Computed values

## Ni5As5Te3 [C2/m]
DFT-r2SCAN results
volumetric mass density: 6.66 g cm⁻³
energy above the convex hull of competing phases: 113 meV atom⁻¹
atomization energy per atom: 3.57 eV per atom
N(E_F): 0.45 per eV per atom

## Sr3WN4 [No. 31], (110) surface
DFT-r2SCAN results
surface energy σ: 0.70 J m-2

## Ga3O3N [No. 166], (10-10) surface
DFT-r2SCAN results
surface energy σ: 1.56 J m-2

## Sr2Pt2In [No. 15], (11-3) surface
r2SCAN+rVV10 results
surface energy σ: 0.99 J m-2